With DFT-PBEsol, we obtain for double perovskite LiSr2ReO6 (space group Fm-3m, #225) (+3% axial strain along [111] at fixed cross-section) a total energy per atom referenced to zero strain of 6.068 meV/atom and an applied uniaxial stress (σ > 0 for tension) of 5.253 GPa.